Calculated properties

We ran r²SCAN+rVV10 on PbHgS (No. 11) and found that its net moment is 0.00 μB per atom.
When LuYB2O6 (No. 12) is calculated with r²SCAN0, the net moment is 0.00 μB per atom.
When (NH4)2K10LiZn6RhF28 (No. 1) is calculated with r²SCAN+rVV10, the net moment is 0.00 μB per atom.
We ran PBEsol on C15 ZrCr2 (Fd-3m) and found that its net moment is 0.00 μB per atom.